Simulation summary

Compound	Space group	Case	Theory	Result
trigonal Cd1 Mg2 O6 Zn3	P3m1	-	PBEsol	m$_{e}$* 0.24 m_0
hexagonal In1 S2 Ta1	P6$_{3}$/mmc	-	PBE	formation enthalpy -0.87 eV per atom
monoclinic Ge1 Ni6 Pt2 Si7	Pm	at a pressure of 15 GPa	PBE	a 5.193 Å; lattice constant b 3.359 Å; c-axis length 11.23 Å; ρ$_{calc}$ 8.571 g/cm³; ⟨d$_{NN}$⟩ 2.280 Å; shortest center-to-vertex distance in the Ni coordination polyhedron 2.194 Å
hexagonal Ga2 Mg4 O7	P6$_{3}$/mmc	-	r2SCAN+rVV10	theoretical VBM–CBM gap 3.15 eV